{"compound": "arsenopyrite-type IrN2", "system": "As substitutional on N (As_{N}) (site 1 of 2), 1 in 32", "method": "HSE06", "remark": "doubtful: it includes the strain energy of another functional's geometry", "substitutional energy [eV]": 2.02}
{"compound": "Ga2SeS", "space_group": "R3m, No. 160", "system": "Sb substitutional on S (Sb_{S}), 1 in 7", "method": "r2SCAN+D3(BJ)", "substitutional energy [eV]": 2.20}
{"compound": "PdSeO3", "system": "H substituting for O (3-fold site) in a sheet, 1 in 18", "method": "vdW-DF-C09", "remark": "doubtful: it includes the strain energy of another functional's geometry", "substitutional energy [eV]": 1.89}
{"compound": "Zr-Ru-Al compound ZrRuAl", "space_group": "P31m, No. 157", "system": "Zn substitutional on Al (Zn_{Al}), 1 in 9", "method": "HSE06", "substitutional energy [eV]": 0.97}
{"compound": "Al8C3N4", "space_group": "R-3m", "system": "Cl substituting for C (4-fold site), 1 in 12", "method": "HSE06", "substitutional energy [eV]": 1.77}
{"compound": "Pb6SnS7", "space_group": "Immm", "system": "Cl substituting for S (site 4 of 4), 1 in 14", "method": "r2SCAN", "remark": "doubtful", "substitutional energy [eV]": -0.10}
{"compound": "TaMo3S4Se4", "system": "P substitutional on S (P_{S}) (site 2 of 4) in a sheet, 1 in 12", "method": "PET-OMAD-S (machine-learned potential)", "substitutional energy [eV]": 1.37}
{"compound": "KBa2BiO", "space_group": "P2/m", "system": "Cl substituting for O, 1 in 6", "method": "HSE06", "substitutional energy [eV]": 1.37}
{"compound": "Sc2Co3Al", "space_group": "R-3m", "system": "Cd substituting for Al, 1 in 4", "method": "MACE-MPA-0 (machine-learned potential)", "substitutional energy [eV]": 1.78}
{"compound": "InB4P5", "space_group": "Imm2", "system": "Al substituting for In, 1 in 5", "method": "r2SCAN", "substitutional energy [eV]": -1.57}
{"compound": "InSb-IV", "space_group": "Cmcm, No. 63", "system": "Sc substitutional on In (Sc_{In}) (site 1 of 2), 1 in 12", "method": "PBEsol", "substitutional energy [eV]": -1.37}
{"compound": "paolovite (Pd2Sn)", "system": "In substitutional on Sn (In_{Sn}), 1 in 8", "method": "PBEsol", "substitutional energy [eV]": 0.02}
{"compound": "HfTi5AlC3 (hafnium titanium aluminum carbide)", "space_group": "R3m, No. 160", "system": "Zr substitutional on Hf (Zr_{Hf}), 1 in 4", "method": "PET-OMat-S (machine-learned potential)", "substitutional energy [eV]": -0.01}
{"compound": "MnCO3", "space_group": "P2/c, No. 13", "system": "Sn substitutional on C (Sn_{C}), 1 in 6", "method": "r2SCAN+rVV10", "remark": "not the ground state; doubtful: it includes the strain energy of another functional's geometry", "substitutional energy [eV]": 1.23}
{"compound": "K2H2MnOF5", "space_group": "P21/m, No. 11", "system": "P substitutional on O (P_{O}), 1 in 4", "method": "r2SCAN", "remark": "not the ground state", "substitutional energy [eV]": 4.94}
{"compound": "CdHgSeTe", "space_group": "P-4m2, No. 115", "system": "I substitutional on Te (I_{Te}) (next to 4 Hg), 1 in 8", "method": "HSE06", "substitutional energy [eV]": 0.45}
{"compound": "Be2GeSiP4", "space_group": "I-4", "system": "Sb substituting for P, 1 in 16", "method": "PET-OMat-S (machine-learned potential)", "substitutional energy [eV]": 1.41}
{"compound": "In5GaP3As3", "space_group": "Pmm2, No. 25", "system": "Te substitutional on P (Te_{P}) (site 3 of 3), 1 in 6", "method": "LDA", "remark": "doubtful: it includes the strain energy of another functional's geometry", "substitutional energy [eV]": 0.56}
{"compound": "Nb5As4 (niobium arsenide)", "space_group": "I4/m, No. 87", "system": "Sc substitutional on Nb (Sc_{Nb}) (12-fold site), 1 in 15", "method": "r2SCAN", "substitutional energy [eV]": 0.50}
{"compound": "Ba-Au-Zn compound Ba2AuZn3", "space_group": "Fmmm, No. 69", "system": "Cd substitutional on Au (Cd_{Au}), 1 in 4", "method": "PET-OMat-S (machine-learned potential)", "substitutional energy [eV]": 0.88}
{"compound": "Rb5Co2O4 (rubidium cobalt oxide)", "space_group": "P-1, No. 2", "system": "Fe substitutional on Co (Fe_{Co}) (3-fold site), 1 in 8", "method": "r2SCAN", "substitutional energy [eV]": -0.49}
{"compound": "Y-Co-Pt compound Y5Co2Pt", "space_group": "Fmmm, No. 69", "system": "Zn substitutional on Co (Zn_{Co}), 1 in 8", "method": "HSE06", "substitutional energy [eV]": -0.84}
{"compound": "MgY2Rh4P3 (magnesium yttrium rhodium phosphide)", "space_group": "C222, No. 21", "system": "Zr substitutional on Y (Zr_{Y}), 1 in 6", "method": "PET-OMAD-S (machine-learned potential)", "substitutional energy [eV]": 0.58}
{"compound": "Hf3ZrO8", "space_group": "Pm", "system": "F substituting for O (site 2 of 8), 1 in 16", "method": "r2SCAN+rVV10", "substitutional energy [eV]": 1.27}